DFT results

hexagonal CsCaCO3F (P-62m); r2SCAN; mean Bader basin volume (Cs): 32.0 Å³; mean Bader basin volume (Ca): 11.9 Å³; mean Bader basin volume (C): 3.5 Å³; mean Bader basin volume (O): 15.6 Å³; mean Bader basin volume (F): 17.3 Å³
Zr3Cu6Ga5 (Immm); r2SCAN; mean Bader basin volume (Zr): 14.8 Å³; mean Bader basin volume (Cu): 14.2 Å³; mean Bader basin volume (Ga): 16.1 Å³
trigonal ZrAgRbCl6 (P-31c); r2SCAN+rVV10; mean Bader basin volume (Rb): 28.9 Å³; mean Bader basin volume (Ag): 19.8 Å³; mean Bader basin volume (Zr): 11.7 Å³; mean Bader basin volume (Cl): 33.7 Å³
cubic ordered Ge0.125Si0.875 (P-43m); r2SCAN; mean Bader basin volume (Ge): 23.1 Å³; mean Bader basin volume (Si): 20.1 Å³
AuSn2SeS3 (R-3m); r2SCAN+rVV10; mean Bader basin volume (Au): 25.6 Å³; mean Bader basin volume (Sn): 17.9 Å³; mean Bader basin volume (Se): 35.7 Å³; mean Bader basin volume (S): 25.9 Å³
VRu (P2/m); r2SCAN; mean Bader basin volume (V): 9.4 Å³; mean Bader basin volume (Ru): 17.5 Å³
Sr3CoMn2O9 (C2/m); r2SCAN+U; mean Bader basin volume (Sr): 15.0 Å³; mean Bader basin volume (Co): 7.1 Å³; mean Bader basin volume (Mn): 6.5 Å³; mean Bader basin volume (O): 11.7 Å³
monoclinic ammonium heptafluoroprotactinate ((NH4)2PaF7) (P21/c); r2SCAN+rVV10; mean Bader basin volume (N): 14.9 Å³; mean Bader basin volume (H): 2.5 Å³; mean Bader basin volume (Pa): 13.7 Å³; mean Bader basin volume (F): 14.0 Å³
trigonal SnCuNaCl6 (P-31c); r2SCAN+rVV10; mean Bader basin volume (Na): 9.3 Å³; mean Bader basin volume (Cu): 11.9 Å³; mean Bader basin volume (Sn): 12.7 Å³; mean Bader basin volume (Cl): 29.4 Å³
monoclinic Ni4Ca5 (C2/m); r2SCAN; mean Bader basin volume (Ca): 16.2 Å³; mean Bader basin volume (Ni): 31.3 Å³
orthorhombic Pt3NiGe (Pnma); r2SCAN; mean Bader basin volume (Ni): 10.0 Å³; mean Bader basin volume (Pt): 17.0 Å³; mean Bader basin volume (Ge): 11.3 Å³
TaWCo6 (P-6m2); r2SCAN; mean Bader basin volume (Ta): 12.3 Å³; mean Bader basin volume (W): 13.9 Å³; mean Bader basin volume (Co): 11.3 Å³
triclinic C7H14N4O5S (P1); r2SCAN+rVV10; mean Bader basin volume (C): 6.5 Å³; mean Bader basin volume (H): 3.8 Å³; mean Bader basin volume (O): 15.1 Å³; mean Bader basin volume (N): 12.5 Å³; mean Bader basin volume (S): 33.4 Å³
orthorhombic Au3PtLa2 (Pmm2); r2SCAN; mean Bader basin volume (La): 21.3 Å³; mean Bader basin volume (Pt): 25.2 Å³; mean Bader basin volume (Au): 25.7 Å³
orthorhombic Pt5PdMn2 (Pbam); r2SCAN; mean Bader basin volume (Mn): 9.7 Å³; mean Bader basin volume (Pd): 14.8 Å³; mean Bader basin volume (Pt): 17.0 Å³
rhombohedral ZnRbP3O9 (R32); r2SCAN; mean Bader basin volume (Rb): 27.3 Å³; mean Bader basin volume (Zn): 8.4 Å³; mean Bader basin volume (P): 3.0 Å³; mean Bader basin volume (O): 16.9 Å³
monoclinic Ga4Au5Ni (C2/m); r2SCAN; mean Bader basin volume (Ni): 13.6 Å³; mean Bader basin volume (Au): 21.2 Å³; mean Bader basin volume (Ga): 13.7 Å³
triclinic Cr2BaAsO10 (P-1); r2SCAN; mean Bader basin volume (Ba): 24.0 Å³; mean Bader basin volume (Cr): 7.3 Å³; mean Bader basin volume (As): 7.7 Å³; mean Bader basin volume (O): 16.0 Å³
orthorhombic VCa2O4 (Pbam); r2SCAN+U; mean Bader basin volume (Ca): 11.3 Å³; mean Bader basin volume (V): 7.3 Å³; mean Bader basin volume (O): 13.3 Å³
SrY4Au5 (P4/mmm); r2SCAN; mean Bader basin volume (Sr): 19.7 Å³; mean Bader basin volume (Y): 15.6 Å³; mean Bader basin volume (Au): 31.4 Å³
tetragonal Ni2BaSi2 (I4/mmm); r2SCAN; mean Bader basin volume (Ba): 26.2 Å³; mean Bader basin volume (Ni): 15.6 Å³; mean Bader basin volume (Si): 20.0 Å³
KPbLaBr6 (P-31c); r2SCAN+rVV10; mean Bader basin volume (K): 22.4 Å³; mean Bader basin volume (Pb): 25.3 Å³; mean Bader basin volume (La): 21.8 Å³; mean Bader basin volume (Br): 44.3 Å³
orthorhombic Al6Ga5Y3 (Pmmn); r2SCAN; mean Bader basin volume (Y): 16.5 Å³; mean Bader basin volume (Ga): 26.1 Å³; mean Bader basin volume (Al): 14.0 Å³
hexagonal Co3Ag5F12 (P-62m); r2SCAN+U; mean Bader basin volume (Ag): 17.7 Å³; mean Bader basin volume (Co): 8.7 Å³; mean Bader basin volume (F): 12.4 Å³